First-principles data

m-HfO₂, Ca_Hf-Hᵢ associate, N↑ − N↓ equivalent to 1 μB at q = +2 and 0 μB at q = +1 | r²SCAN (remark: the same atoms are lower as another defect; one charge would lose its carrier to a band; the host also self-traps holes; such energies were too low in their lab check) | vertical hole photoionization energy of the defect in charge state +2: 0.87 eV
baddeleyite (ZrO₂), Pd_Zr defect, N↑ − N↓ equivalent to 1 μB at q = -3 and 0 μB at q = -4 | HISS (remark: it has rearranged away from the named sites; a lower electronic state was found; such values missed their lab check) | E_opt (vertical), electron photoionization to the conduction band from charge -4: 2.60 eV
HfZrO₄ (Pc, #7), Al_Zr-Hᵢ associate, N↑ − N↓ equivalent to 1 μB at q = +1 and 0 μB at q = 0 | r²SCAN (remark: the same atoms are lower as another defect; one charge would lose its carrier to a band; the host also self-traps holes; such energies were too low in their lab check) | vertical hole photoionization energy of the defect in charge state +1: 1.27 eV
A-type La₂O₃, Cr_La defect, net spin moment: 4 μB for charge -1, 5 μB for charge -2, metastable defect configuration for charge -1 | HISS (remark: one charge is never the lowest (negative U); the spin is unsure; such values missed their lab check) | E_opt (vertical), electron photoionization to the conduction band from charge -2: 2.46 eV
rutile TiO₂ (P4₂/mnm, #136), Pd_Ti defect, N↑ − N↓ equivalent to 2 μB at q = +2 and 1 μB at q = +1 | HISS (remark: the same atoms are lower as another defect; depends on the cell's size; the host also self-traps holes; such values missed their lab check) | vertical hole photoionization energy of the defect in charge state +2: 1.99 eV
wurtzite AlN (P6₃mc, #186), Ir_Al defect, N↑ − N↓ equivalent to 1 μB at q = -3 and 0 μB at q = -4 | r²SCAN (remark: an unsure charge correction; one charge would lose its carrier to a band; such energies were too low in their lab check) | E_opt (vertical), electron photoionization to the conduction band from charge -4: 0.76 eV | vertical PL energy, valence band hole captured by the defect at q = -4: 4.15 eV
wurtzite ZnO (P6₃mc, #186), Sn_Zn defect, N↑ − N↓ equivalent to 0 μB at q = +2 and 1 μB at q = +1 | HSE06 (remark: such energies were too low in their lab check) | E_opt (vertical), electron photoionization to the conduction band from charge +1: 0.72 eV | vertical PL energy, valence band hole captured by the defect at q = +1: 1.82 eV